Calculated properties

* Sr5Si3 [#140]: optB88-vdW density of states N(E) averaged over approximately E_F ± 0.4 eV 0.455 states/eV per atom
* Ta2NbSi6 [#21]: WC density of states N(E) averaged over approximately E_F ± 0.4 eV 0.313 states/eV per atom
* Pt3PdSi4 [Pm], Ag substituting for Pd, 1 in 4: DFT-PBE density of states N(E) averaged over approximately E_F ± 0.4 eV 0.285 states/eV per atom
* TaS2, Bi_Ta center in a sheet, 1 in 12: DFT-PBE density of states N(E) averaged over approximately E_F ± 0.4 eV 0.417 states/eV per atom
* Pt2CuAl6 [#164], Ge_Al center (next to 6 Al and 4 Pt), 4.17% Ge: DFT-r2SCAN density of states N(E) averaged over approximately E_F ± 0.4 eV 0.315 states/eV per atom
* Ti3VO8 [#65]: DFT-PBEsol (remark: doubtful) density of states N(E) averaged over approximately E_F ± 0.4 eV 0.289 states/eV per atom
* TiN [#71], neutral O_i center, under +1% of biaxial strain in the (110) plane, 32-atom cell: DFT (LDA) density of states N(E) averaged over approximately E_F ± 0.4 eV 0.417 states/eV per atom
* Fe2O3 [R-3c]: DFT-PBEsol density of states N(E) averaged over approximately E_F ± 0.4 eV 0.742 states/eV per atom, DOS spin polarization near E_F -78.84 %, highest spin moment of any atom 0.854 μB; vs experimental value: Fe2O3 (α, R-3c): ordered moment 4.9 μB (for Fe, 4.2 K)